Simulation summary

BO + O⁺ + 2e⁻ channel in the electron ionization of gas-phase BO$_{2}$; CCSD(T)//ωB97X-D3(BJ) (remark: not checked against measurements); thermochemical threshold E$_{th}$(0 K): 18.93 eV
HCO + Cl⁺ + 2e⁻ channel in the electron ionization of gas-phase HCOCl; B2GP-PLYP-D3(BJ)//ωB97X-D3(BJ) (remark: not checked against measurements); thermochemical threshold E$_{th}$(0 K): 16.31 eV
ion-pair dissociation channel e⁻ + InOF → InO⁺ + F⁻ + e⁻ (gas phase, cation as loosely bound fragments); r2SCAN-D4//ωB97X-D3(BJ) (remark: not checked against measurements); thermochemical threshold E$_{th}$(0 K): 9.95 eV
gas-phase ion-pair dissociation e⁻ + AlBr$_{3}$(CO) → AlBr$_{2}$(CO)⁺ + Br⁻ + e⁻; CCSD(T)//ωB97X-D3(BJ) (remark: not checked against measurements); thermochemical threshold E$_{th}$(0 K): 7.91 eV